| compound | space group | system | method | remark | result |
|---|---|---|---|---|---|
| ilmenite cobalt titanate(0001) | - | slab thickness = 9.2 Å | PBEsol | - | net magnetic moment 0.60 μB/atom |
| ScNb2O6 | P21/c | (010) surface, 7.1 Å film | r2SCAN | - | mean distance to the nearest neighbour 1.907 Å; distance between the film's outermost nuclei 6.903 Å; shortest distance between two atoms 1.814 Å |
| Ti5TaCo4(110) | No. 123 | slab thickness = 4.2 Å | MACE-MPA-0 (machine-learned potential) | - | surface energy 1.79 J/m2 |
| Mg2Cd4SSe5 | No. 1 | - | HSE06 | doubtful: it includes the strain energy of another functional's geometry | energy of mixing from Cd6SSe5 and Mg6SSe5 in the P31m structure 2.446 meV/atom |
| Nb2Au | No. 69 | - | TM | - | density of states within about 0.4 eV of the Fermi level 0.663 states/eV per atom |
| InBNP | Cm | (010) surface, 4.5 Å film | r2SCAN | - | calculated band gap 0.57 eV |
| Zr6Pb2O | No. 128 | neutral vacant lead site, 36-atom supercell, referenced to the pure elements | HSE06 | doubtful: it includes the strain energy of another functional's geometry | formation energy 3.74 eV |
| Sc10Sb5As3Se2 | No. 6 | - | r2SCAN | - | mean distance from Sb to its 6 nearest neighbours 2.885 Å; mean distance from As to its 6 nearest neighbours 2.781 Å |
| Mg8YZn4 | No. 139 | lithium at the magnesium position (14-fold site), 1 of 32 replaced | r2SCAN | - | density of states within about 0.4 eV of the Fermi level 0.325 states/eV per atom |
| CsCl2 | I4/mmm | - | HSE06 | - | calculated smallest direct gap 4.102 eV |
| Ruddlesden–Popper Sr3Ti2O7 | - | phosphorus at the titanium position, 1 of 8 replaced | r2SCAN+D3(BJ)-ATM | doubtful: the moment doesn't fit the electron count, so bands are partly filled on this k-mesh | net spin moment of the cell 0.751 μB; largest spin moment on one atom 0.150 μB |
| TaSnS3Se | P3m1 | Cl substituting for S (site 2 of 3), 1 in 12 | HSE06+D3(BJ) | - | substitution energy 0.54 eV |
| ZnV2O4 | I41/amd | Zr substituting for V, 1 in 8 | PBEsol | - | lattice constant a 5.905 Å; lattice constant c 8.430 Å; mean distance from the doped site to its 6 nearest neighbours 2.096 Å; change in volume per atom 2.851 % |
| BiGaO3 | No. 14 | - | mBEEF | - | mean electron effective mass 1.09 m_e |
| Cd2MnSbO6 | C2/m | Zn substituting for Cd, 1 in 8 | r2SCAN | not the ground state | net spin moment of the cell 16 μB; largest spin moment on one atom 3.464 μB |
| ZrAuZn2 | No. 216 | aluminum at the zinc position (next to 4 Au and 4 Zn), 1 of 16 replaced | r2SCAN | - | density of states within about 0.4 eV of the Fermi level 0.336 states/eV per atom |
| MnNiSn | No. 194 | - | PBEsol | - | formation energy -0.09 eV/atom |
| Mg6PtIn2 | P31m | Zn substituting for Pt, 1 in 6 | HSE06 | - | density of states within about 0.4 eV of the Fermi level 0.312 states/eV per atom |
| ScHf2Zr4Ti | No. 123 | neutral titanium antisite on the scandium site, supercell of 32 atoms | PBEsol | - | density of states within about 0.4 eV of the Fermi level 1.450 states/eV per atom |
| Pd4BiAs3(010) | No. 44 | slab thickness = 18.0 Å | r2SCAN+SOC | - | density of states within about 0.2 eV of the Fermi level 0.493 states/eV per atom |
| HfTi4N4 | No. 87 | neutral titanium self-interstitial, 36-atom supercell, referenced to the pure elements | r2SCAN | - | formation energy 6.92 eV |
| silver aluminate | No. 194 | boron at the aluminum position, 1 of 8 replaced | r2SCAN+D3(BJ) | - | substitution energy 4.47 eV |
| La2Zn2Al3 | No. 63 | yttrium at the lanthanum position (12-fold site), 25% Y substitution | PBEsol | - | density of states within about 0.4 eV of the Fermi level 0.572 states/eV per atom |
| Nb3Rh | No. 123 | titanium at the niobium position (next to 8 Nb), 1 of 24 replaced | PBEsol | - | density of states within about 0.4 eV of the Fermi level 0.918 states/eV per atom |